Calculated properties

At the PBE0-D3(BJ) level, the gas-phase reaction NbI → Nb + I shows a R(Nb-I_LG) in the reactant, LG = leaving group of 2.643 Å, a total Mayer-Wiberg bond order to the leaving ligand of 1.12, an inverse compliance constant of the breaking bond of 157 N/m, a Bader charge of the leaving ligand in the reactant of -0.55 e and a ΔE_elec for dissociation into unrelaxed fragments of 330 kJ/mol.